With optB88-vdW//r²SCAN+rVV10, we obtain for the reaction O-H* + Ru(PhEt)(Et-chd) → O-Ru(PhEt)(Et-chd·H)* (Ru(PhEt)(Et-chd) = (1-ethyl-1,4-cyclohexadiene)(ethylbenzene)ruthenium) at a full inhibitor layer of bis(dimethylamino)dimethylsilane (bound by SiMe2(NMe2)2 + H* → SiC4H12N* + C2H7N; 2.1 per nm²) on a-SiO2 with a surface OH coverage of 4.1 per nm² (1.45 nm² surface unit cell) (remark: not checked against measurements; a structure isn't fully relaxed; from a constrained structure, not a true saddle; includes a rearrangement of the surface; one patch of a glass that a learned potential made; the slab has a lower form) an energy of the transition state with respect to the separated reactants of 2.83 eV, an activation barrier relative to the adsorbed state of 4.04 eV and a change in transition-state energy on inhibition, inhibited minus uninhibited, most favourable site on each surface of 3.99 eV.